{"compound": "SnPtS4", "system": "sheet", "method": "DFT (PBEsol)", "CBM depth below vacuum [eV]": 4.89}
{"compound": "Cd2AsCl", "space_group": "P3m1", "system": "(11-20) slab, 8.9 Å film", "method": "DFT (PBEsol)", "CBM depth below vacuum [eV]": 4.49}
{"compound": "Ag2O (disilver oxide)", "system": "(111) film, about 8 Å thick, with S for the outermost O", "method": "HSE06@PBE", "valence band maximum below the vacuum level [eV]": 6.33}
{"compound": "BiSbSe2Te", "space_group": "C2/m", "system": "sheet, 2 layers", "method": "vdW-DF-cx", "valence band maximum below the vacuum level [eV]": 5.40}
{"compound": "CrSiTe3 (chromium silicon tritelluride)", "space_group": "R-3", "system": "sheet, 1 layer", "method": "rev-vdW-DF2", "maximum site-projected spin moment [Bohr magnetons]": 3.024}
{"compound": "cubic sodium tetrathioantimonate", "system": "(001) slab, 10.7 Å film", "method": "r2SCAN meta-GGA", "valence band maximum below the vacuum level [eV]": 6.53}
{"compound": "GeSiC2", "space_group": "R3m", "system": "(11-20) surface, 7.9 Å film, hydrogen-capped", "method": "BLYP+D3", "valence band maximum below the vacuum level [eV]": 4.58}
{"compound": "ordered Al0.75Ga0.25Sb", "space_group": "P-43m", "method": "PBE+D4", "energy relative to the composition-weighted average of GaSb and AlSb in their F-43m forms [meV atom⁻¹]": 3.439}
{"compound": "KCo2In9", "space_group": "P6/mmm", "system": "neutral Co vacancy, 24-atom cell", "method": "DFT (PBE)", "density of states within about 0.4 eV of the Fermi energy [states/eV per atom]": 0.431}
{"compound": "InSb (indium monoantimonide)", "system": "(010) film, about 9 Å thick, with As for the outermost Sb", "method": "DFT-LDA", "mean NN distance [angstrom]": 2.826, "vertical distance between the top and bottom atoms [angstrom]": 5.452, "substituent–host nearest-neighbor distance in the film [angstrom]": 2.699}
{"compound": "B31 nickel monosilicide", "system": "(100) slab, 10.4 Å film", "method": "DFT (PBE)", "mean NN distance [angstrom]": 2.287, "film thickness (nucleus to nucleus) [angstrom]": 9.444, "minimum atomic pair distance r_min [angstrom]": 2.247}
{"compound": "LaOI (lanthanum oxide iodide)", "space_group": "P4/nmm", "system": "neutral oxygen vacancy, 24-atom cell, from the pure elements", "method": "MACE-MPA-0 (machine-learned potential)", "defect formation enthalpy ΔHf [eV]": 6.81}
{"compound": "NbGa3", "space_group": "I4/mmm", "system": "(100) slab, 7.5 Å film", "method": "DFT (PBEsol)", "mean NN distance [angstrom]": 2.661, "film thickness (nucleus to nucleus) [angstrom]": 5.962, "minimum atomic pair distance r_min [angstrom]": 2.611}
{"compound": "Pd2AuCu3Sn6", "space_group": "R3", "method": "r2SCAN meta-GGA", "volume [Å³ per atom]": 19.9}
{"compound": "GeMg2Se3", "space_group": "P-3m1", "system": "(11-20) surface, 7.9 Å film", "method": "DFT (PBE)", "surface energy σ [J m⁻²]": 0.39}
{"compound": "GaAlPSb", "space_group": "R3m", "system": "(11-20) surface, 4.1 Å film", "method": "DFT (PBEsol)", "valence band maximum below the vacuum level [eV]": 5.41}
{"compound": "ordered TiBr1.5Cl2.5", "space_group": "P1", "method": "PBE+D3(BJ)", "Voigt–Reuss–Hill shear modulus [GPa]": 6.87, "Young's modulus E in the Hill approximation [GPa]": 17.51, "maximum zone-centre vibrational frequency of the computational cell [1/cm]": 428.0, "energy relative to the composition-weighted average of TiCl4 and TiBr4 in their P2/c forms [meV atom⁻¹]": 2.188, "VRH Poisson's ratio": 0.274}
{"compound": "ThNi2B2C", "space_group": "I4/mmm", "system": "iron replacing nickel, 1 in 10", "method": "r2SCAN meta-GGA", "density of states within about 0.4 eV of the Fermi energy [states/eV per atom]": 0.483}
{"compound": "Sc3In2N5", "space_group": "C2/m", "system": "(100) surface, 9.3 Å film", "method": "DFT (PBEsol)", "valence band maximum below the vacuum level [eV]": 3.71}
{"compound": "Sc2InAlN4", "space_group": "C2/m", "method": "PET-MAD-S 1.6 (machine-learned potential)", "Voigt–Reuss–Hill shear modulus [GPa]": 138.0, "Young's modulus E in the Hill approximation [GPa]": 339.1}
{"compound": "ordered Ga0.5Al1.5O3", "space_group": "R3", "system": "cadmium replacing gallium, 1 in 4", "method": "DFT (PBEsol)", "total magnetization of the cell [Bohr magnetons]": 0.999, "maximum site-projected spin moment [Bohr magnetons]": 0.102}
{"compound": "Zn2HfGeO6", "space_group": "R3", "method": "MACE-MPA-0 (machine-learned potential)", "remark": "doubtful", "energy relative to the composition-weighted average of ZnHfO3 and ZnGeO3 in their R3c forms [meV atom⁻¹]": -3.224}
{"compound": "Hf11AlN16", "space_group": "P-4m2", "method": "vdW-DF-C09", "remark": "doubtful", "maximum site-projected spin moment [Bohr magnetons]": 0.033}
{"compound": "Ga4PAsSb2", "space_group": "Cm", "system": "(010) slab, 10.3 Å film", "method": "RPBE", "valence band maximum below the vacuum level [eV]": 4.58}
{"compound": "GeSi5", "space_group": "Imm2", "system": "phosphorus replacing silicon (next to 2 Ge and 2 Si), 1 in 25", "method": "DFT (PBE)", "cell parameter a [angstrom]": 3.887, "lattice parameter b [angstrom]": 11.71, "lattice parameter c [angstrom]": 5.468, "⟨dNN⟩ (dopant site, 4-fold coordination) [angstrom]": 2.384, "ΔV/V (per-atom volumes) [%]": -0.787}
{"compound": "BeGeAs2", "space_group": "R3m", "system": "(11-20) slab, 3.8 Å film", "method": "PBE+rVV10L", "calculated minimum direct band gap [eV]": 1.318}
{"compound": "Ta3B4", "space_group": "Immm", "system": "zirconium replacing tantalum (12-fold site), 1 in 15", "method": "DFT (PBEsol)", "energy of substitution [eV]": -0.86}
{"compound": "Ca3Hg2", "system": "(100) film, about 8 Å thick", "method": "PBE+D4", "remark": "doubtful", "density of states within about 0.2 eV of the Fermi energy [states/eV per atom]": 0.687}
{"compound": "scheelite-type silver(I) perrhenate", "system": "(001) slab, 8.5 Å film", "method": "HSE06@PBE", "calculated band gap [eV]": 3.72}
{"compound": "LaScTaNbO8", "space_group": "Cm", "method": "r2SCAN meta-GGA", "conduction-band effective mass [m_e]": 1.77}
{"compound": "Ti2TaVSi4", "space_group": "Pmm2", "system": "Pb substituting for V, 1 in 4", "method": "vdW-DF-cx", "density of states within about 0.4 eV of the Fermi energy [states/eV per atom]": 0.612}
{"compound": "Rb3Ge3Br2ClI6", "space_group": "Cm", "method": "DFT (PBEsol)", "mean nearest-neighbour distance of Br [angstrom]": 2.539, "mean nearest-neighbour distance of Cl [angstrom]": 2.357}